First-principles data

When an In atom (with a share of the trapped electrons; neighbours O at 2.18, 2.21, 2.24 and 2.34 Å; nearest metal Zn at 2.72 Å; 3.32 Å from the defect) at interstitial H (charge -1; as a hydroxyl; nearest metals Zn at 2.5 Å, Zn at 2.6 Å, Zn at 2.7 Å, In at 2.9 Å and Zn at 3.2 Å) in amorphous In-Zn mixed oxide with a molar In-to-Zn ratio of 1:1 is calculated with DFT (r2SCAN) (remark: a learned potential made the glass; it may ionize in a larger cell; metals trap two of the electrons, and in HSE06 such forms are almost never as stable as charge +1), the n_s(defect) − n_s(no defect) within the same atom's sphere is 0.13.
When an In atom (with a share of the trapped electrons; neighbours O at 2.24, 2.25, 2.27 and 2.28 Å; nearest metal In at 2.95 Å; 5.06 Å from the defect) at interstitial H (charge -1; as a hydroxyl; nearest metals Ga at 2.4 Å, Ga at 2.7 Å, In at 2.7 Å, Ga at 2.8 Å and In at 3.2 Å) in amorphous In-Ga oxide (In:Ga = 1:5) is calculated with DFT (r2SCAN) (remark: a learned potential made the glass; it may ionize in a larger cell; metals trap two of the electrons, and in HSE06 such forms are almost never as stable as charge +1), the n_s(defect) − n_s(no defect) within the same atom's sphere is 0.20.